Computed values

With hybrid DFT (HSE06), we obtain for ordered YTe0.5Se0.5 (11-20) (P63/mmc, #194) (film 8.2 angstroms in thickness) a density of states within about 0.2 eV of the Fermi level of 0.506 states/eV per atom.
With DFT (r2SCAN), we obtain for MoHfTi2C4 (010) (C2/m, #12) (film 7.7 angstroms in thickness) a density of states within about 0.2 eV of the Fermi level of 0.363 states/eV per atom.
With MS1, we obtain for a (0001) slab of AuCo2Sc4 (~14 Å thick, indexed on the ordered crystal's axes, outermost Sc replaced by Y) a density of states within about 0.2 eV of the Fermi level of 0.603 states/eV per atom.
Calculations on Al3Fe2Ru (110) (P4/mmm, #123) (film 6.2 angstroms in thickness) with HISS (remark: doubtful: the cells may be in different spin or electronic states, so their differences needn't come from the stated change) yield a density of states within about 0.2 eV of the Fermi level of 0.216 states/eV per atom, a spin polarisation near the Fermi level of 42.21 % and a largest spin moment on one atom of 2.651 μB.